Calculations on the reaction Si2H6* + Cl* → SiH3SiH2* + HCl* on Ru/Si-terminated CsCl-type RuSi(110) precovered with 7.2 Cl per nm² (periodic surface cell of 0.97 square nanometres) with r2SCAN+rVV10//rev-vdW-DF2 (remark: the same calculation in rev-vdW-DF2 missed its lab check on clean surfaces' barriers; the barrier may be far too high, as the path may not begin at the reactant's lowest pose; the layer rearranges into a higher form than its reference, and a lower one may exist; it binds differently on the clean surface) yield a transition-state destabilization relative to the clean surface, both energies referenced to the gas (positive = less stable) of 2.35 eV.
With r2SCAN+rVV10 + harmonic transition-state theory on rescaled rev-vdW-DF2 geometries and vibrations, we obtain for inward migration of B at the NiSi2(111) surface with Si termination (B coverage 2.0 × 10¹⁴ cm⁻², on-surface → subsurface (to 2.58 Å depth), lowest-energy site for each) (remark: not checked against measurements; a lower route may have been missed; rough, as the saddle is mainly a motion of other atoms; the saddle leads to a state with a displaced host atom) a decadic logarithm of the 200 °C rate coefficient in s⁻¹ of 0.7, a decadic logarithm of the 300 °C rate coefficient in s⁻¹ of 2.9 and a decadic logarithm of the 400 °C rate coefficient in s⁻¹ of 4.4.
Calculations on the gas-phase protolysis ReF6 + (CH3)2NNH2 → Re(CH3N(CH3)NH)F5 + HF with ωB97M-V//ωB97X-D3(BJ) yield a ratio of the Eckart tunneling-corrected to the uncorrected rate constant for the highest TS at 100 °C of 1, a ratio of the Eckart tunneling-corrected to the uncorrected rate constant for the highest TS at 200 °C of 1, a ratio of the Eckart tunneling-corrected to the uncorrected rate constant for the highest TS at 300 °C of 1 and a ratio of the Eckart tunneling-corrected to the uncorrected rate constant for the highest TS at 400 °C of 1.
With r2SCAN+rVV10//rev-vdW-DF2, we obtain for the H-elimination step cyclo[CH2CH2CH2CHCH]* → cyclo[CH2CH2CHCHCH]* + H* on an Rh(100) slab (remark: the same calculation in rev-vdW-DF2 missed its lab check) a barrier height from the adsorbed reactant to the transition state of 0.28 eV and an E_TS − E(gas-phase reactant) of -1.67 eV.